Calculated properties

Cu₂NiHf [Pmmn], (100) facet, spin-unpolarized by r2SCAN => electron work function 4.44 eV
ZrMg₂₂Y₆ [R3m] by r2SCAN => formation energy -0.04 eV atom⁻¹
Sn₇Sr₈AsO₂₄ [P1], (221) facet by r2SCAN => E_surf 1.32 J/m2
Tb2NBr3 [C2/m] by r²SCAN+rVV10 => V/N 25.4 Å³/atom
La₁₅RbGe₆Te₁₂ [P-31m] by r2SCAN => formation energy -1.50 eV atom⁻¹
Co4N [Pm-3m] by r2SCAN => formation energy 0.09 eV atom⁻¹
LaSrPTe [Pmmn] by HSE06+D3 => formation energy -1.82 eV atom⁻¹
Sc₃Te₄ [R-3m] by r²SCAN+rVV10 => magnetization M 0.00 μB/atom
SnCaTe₂ [P4/mmm] by HSE06+D3 => theoretical smallest direct gap 0.37 eV, theoretical band gap with SOC 0.10 eV, D_calc 5.63 g/cm³, formation energy ΔEcp relative to the most competing phases 8 meV atom⁻¹
La2NiO4 [Cmce] by a learned potential, on slabs that it relaxed and DFT didn't => weighted surface energy ⟨γ⟩ from the Wulff construction (slabs optimised with an ML potential, not with DFT) 1.29 J/m2, fractional contribution of the dominant facet family to the Wulff surface area, using MLFF-relaxed rather than DFT-relaxed slabs 35 %, flatness of the equilibrium crystal shape from slabs relaxed with a machine-learning potential rather than DFT 1.02, elongation of the Wulff construction from slabs optimized with a machine learning interatomic potential but not with DFT 1.16, sphericity of the equilibrium crystal shape from slabs relaxed with a machine-learning potential rather than DFT 0.95
V₂Na₂As₂O [I4/mmm] by r2SCAN => shear modulus μ 37 GPa, Young's modulus E 94 GPa
ScAgSrTeO₆ [Pc] by r2SCAN => magnetization M 0.00 μB/atom
WC-type HfS [P-6m2] by r2SCAN => D_calc 10.21 g/cm³, cohesive energy 6.35 eV atom⁻¹, N(EF) 0.057 per eV per atom
AlWTi₂ [Fm-3m], (210) facet by r2SCAN => electron work function 3.97 eV
InAlN2 [Pna21] by HSE06 => theoretical smallest direct gap 2.82 eV, theoretical band gap with SOC 2.81 eV, D_calc 5.58 g/cm³, formation energy ΔEcp relative to the most competing phases 53 meV atom⁻¹ [measured: Al0.5In0.5N (alloy, wurtzite, P63mc): optical gap = 2.56 eV (film, sputtered on sapphire, degenerate n-type 10^20-10^21 cm-3, Burstein-Moss shifted)]
Nb₂Cd₂O₇ [I4₁md] by HSE06 => theoretical smallest direct gap 4.00 eV
TaSrCN [P4/nmm] by HSE06 => theoretical energy gap 0.00 eV
Ga₂Zn₃Cu₂ [Ibam] by r2SCAN => formation energy -0.01 eV atom⁻¹
AlTaTi₂ [I4/mmm] by r2SCAN => D_calc 7.49 g/cm³, cohesive energy 5.43 eV atom⁻¹, N(EF) 0.835 per eV per atom
SnPbCo₂W₂Ta₂ [Pmm2], (001) facet by r2SCAN => E_surf 1.57 J/m2
Ta₂CaO₄ [Cmcm], (111) facet by r2SCAN => E_surf 0.59 J/m2
MgS [P4/m], (001) facet by r2SCAN (remark: may be polar) => E_surf 0.72 J/m2
Mo₁₂Ir₃Bi₅O₄₈ [R3] by r2SCAN => bulk modulus B0 30 GPa
GaCoCe [C2/m], (31-1) facet, spin-unpolarized by PBEsol => E_surf 1.29 J/m2